## Bi2Sb4SeTe8 (Cm), sheet, 1 layer
HSE06+D3 results
calculated energy band gap: 1.1 eV